1. fcc Cu(111) dosed at random with H to 7.9 atoms/nm² and then annealed, mean value from 2 model surfaces, 89 Å² per periodic surface cell: r²SCAN mean interatomic distance of bonded Cu–H pairs linking added atoms and substrate 1.71 Å